| formula | system | theory | remark | result |
|---|---|---|---|---|
| OH-terminated α-cristobalite SiO2(101) bearing 4.9 single Si–OH groups per square nanometer | Hf atom (in C6H18HfMgN3O; bonded to O and 3 N) of the adsorbed product of the step Mg-O-H* + Hf(NMe2)4 → Mg-O-Hf(NMe2)3* + HNMe2 (earlier: MgCp2 binds at O-H and loses Cp as CpH, then H2O replaces the grafted group's Cp with OH, releasing CpH), adsorbate coverage of 0.61 per nm² | r2SCAN+rVV10 | the product may have lower forms | bond length Hf-O 1.89 Å; shortest bond length Hf-N 2.02 Å; longest bond length Hf-N 2.15 Å; height above the adsorbate-free surface's top heavy atom 3.1 Å |
| hydroxylated (-111) surface of monoclinic HfO2 with 2.3 terminal and 2.3 bridging OH groups per nm² | Hf atom (in C4H13HfN2O; bonded to O and 2 N, and to 2 O of the surface) of the adsorbed product of the step O-Hf(NMe2)3* + H2O → O-Hf(NMe2)2(OH)* + HNMe2 (earlier: Hf(NMe2)4 binds at O-H and loses NMe2 as HNMe2), adsorbate coverage of 0.76 per nm² | r2SCAN+rVV10 | the product may have lower forms | bond length Hf-O 1.94 Å; shortest bond length Hf-N 2.16 Å; longest bond length Hf-N 2.18 Å; shortest bond length Hf-O (to the surface) 1.93 Å; longest bond length Hf-O (to the surface) 2.15 Å; height above the adsorbate-free surface's top heavy atom 0.8 Å |